Computed values

formula, symmetry, case, method, remark, result
"Si-terminated MnP-type NiSi(001) with 7.8 O atoms per nm², deposited at random and annealed", -, "configurational average over 2 samples, terminating layer 0.59 Å above the subsurface (Ni) layer as cut, surface cell of 103 Å²", PBEsol + Boltzmann transport, the same calculation in r2SCAN missed its lab check on pure metals; the bare face reconstructs in this cell, "fraction of drift momentum lost in surface scattering, 1 - p (0 if specular) 0.600; excess resistivity × film thickness per surface, thick-film limit, mean over current directions 10.40 μΩ cm nm; (ρ − ρ_bulk)·d per surface of a thick film, current parallel to [010] 15.24 μΩ cm nm; (ρ − ρ_bulk)·d per surface of a thick film, current parallel to [100] 5.54 μΩ cm nm"
dissociation of ZrOBr into ZrO and Br in the gas phase, -, -, ωB97M-V//ωB97X-D3(BJ), not checked against measurements; a ground state's spin is unsure; spin-contaminated, 0 K bond dissociation energy 4.09 eV
the aqueous equilibrium C3H6NO3⁻ ⇌ C3H5NO3²⁻ + H⁺, -, "ligand, in any protonation state: L-serinate", ωB97M-V/SMD//B3LYP-D4 with 12 explicit outer waters plus a DLPNO-CCSD(T) correction found without them, the method's mean absolute error on like measurements is 1.0 log units, ionisation constant pKa at 25 °C 16.3
Ru(0001) with its terrace covered by 6.0 Cl per nm², -, "etch step *RuO2Cl + *Cl → RuO2Cl2(g) (the Ru is an adatom, and takes Cl from the terrace), lateral cell area of 1.01 nm²", transition-state theory on rev-vdW-DF2//r2SCAN+rVV10, not checked against measurements; its electronic state is in doubt; the products lie above the transition state; the saddle may be that of another motion, log10(k/s⁻¹) for barrier crossing at 25 °C 10.7; log10(k/s⁻¹) for barrier crossing at 250 °C 11.4; log10(k/s⁻¹) for barrier crossing at 600 °C 11.8
"clean, distorted cubic TaN(100) surface", -, "Cl atom (bonded to Si, and to Ta of the surface) of intact adsorbed SiMe3Cl, areal coverage of 0.65 per square nanometer", RPBE ΔSCF on r2SCAN+rVV10 geometries, "not checked against measurements; the thin slab distorts; the surface is metastable, as it has a lower form; the slab is probably too thin, so it may be 0.4 eV off; at best metastable, as a reacted form is lower; the hole is probably overscreened in this small cell", "core-level Cl 2p3/2 binding-energy shift (relative to Cl bonded to Si in gaseous SiMe3Cl, after adding the adsorbate-free surface's work function) -0.88 eV"
C on O's site in a stack of monoclinic HfO2(001) between TaN(001) electrodes, -, "2.2 Å from the outermost atomic plane of the electrode at interface 1, coordinated by 2 Hf and 1 Ta, 7.5×10¹³ cm⁻²", PBEsol, one site in one model, number of electrons transferred from the defect to the electrode (Bader) -0.55; carbon Bader charge -1.77 e
hexagonal SiC, #186, "silicon occupying the carbon site at a fault with the (4,1) stacking sequence on the (0001) plane, 4H structure, Zhdanov indices listed towards the silicon face, 0 charge state, its cubic site in the unfaulted crystal taken as zero", PBEsol on rescaled r2SCAN geometries (VASP), not checked against measurements, "site energy at 0.3 Å from the fault center toward the anion face (cubic stacking) 0.026 eV; E_site at d = 2.2 Å from the fault center (cation-face side, cubic layer) -0.006 eV"
bare (110) face of tungsten, -, "reaction C2H3O2* + H2O → AcOH + OH* at a full inhibitor layer of acetic acid (bound by AcOH → C2H3O2* + ½ H2; 7.4 per nm²), lateral cell area: 1.48 nm²", rev-vdW-DF2//r2SCAN+rVV10, r2SCAN+rVV10 missed its lab check on layers' densities and losses; a higher saddle may lie on the way; an unconfirmed saddle, "E_TS − E_IS, with the adsorbed state as initial state (IS) 2.29 eV; transition-state energy relative to the separated reactants 2.13 eV"
gaseous CF3SH⁻, -, "doublet, in loosely held pieces, anion of: trifluoromethanethiol", ωB97X-D3(BJ), -, shortest C–F distance 1.376 Å; internuclear separation R(C–S) 1.707 Å; internuclear separation R(S–H) 2.030 Å
gaseous AsH2Me⁺, -, "doublet, cation of: methylarsine", ωB97X-D3(BJ), -, charge on the As atom from Hirshfeld population analysis (HPA) 0.59 e; Hirshfeld charge per terminal H on the central As atom 0.09 e; methyl ligand Hirshfeld charge q(Me) 0.22 e; Hirshfeld ρ_s(As) 0.81; Hirshfeld spin population per terminal H on the central As 0.04; CH3 spin population (Hirshfeld) 0.11
Ir_6/α-MoO3(010) (clean surface), -, without surface reaction, HSE06+D3(BJ)//r2SCAN+rVV10, the same calculation in r2SCAN+rVV10 missed its lab check; the program warned about an electronic state; the flat form isn't level, energy of the heaped or upright form less the flat-lying form 0.10 eV
post-reaction complex of the ligand exchange Zn(CH3)2 + AlCl3 → Zn(CH3)Cl + Al(CH3)Cl2 in the gas phase, -, 2S+1 = 1, ωB97X-D3(BJ), -, separation of the aluminum and carbon atoms between which the reaction forms a bond 1.93 Å; Al–C Mayer BO (bond made in the reaction) 1.14
amorphous Ga-Zn oxide (Ga:Zn = 5:1), -, "O atom (neighbours Ga at 1.81 Å (which has 5 O), Ga at 1.81 Å (4 O), Ga at 2.28 Å (4 O); 4.45 Å from the defect) at an O vacancy holding one H (charge 0; as H on metal; the missing O was bonded to 3 Ga; nearest metals Ga at 1.8 Å, Ga at 1.9 Å, Ga at 2.3 Å, Ga at 2.9 Å and Ga at 3.3 Å)", r2SCAN, a learned potential made the glass; this form is never the stable one in HSE06, s-like net spin within the atom's PAW radius 0.004 electrons; p-orbital spin population in the atom's PAW sphere 0.040 electrons
alpha-quartz SiO2, P3221, "vacancy of Si, net spin 0 μB at charge -2 and 1 μB at charge -3", HSE06, an unsure charge correction, charge-state transition level (3-/2-) referenced to the VBM 5.38 eV; charge-state transition level (3-/2-) under the CBM 2.44 eV
"single Ta atom on bicrystalline freestanding monolayer h-BN, 21.8° tilt boundary, 5-7 ring structure with N-N bonds", -, adsorbed state for incidence from below, r2SCAN+rVV10, this method missed its lab check, h above the central plane of the sheet -2.00 Å
the gas-phase reaction Al(CH3)2Cp → Al(cyclo[CCHCHCHCH])(CH3) + CH4, -, -, r2SCAN+rVV10//PBE0-D3(BJ), not checked against measurements, molar enthalpy of reaction at 298 K 203.6 kJ/mol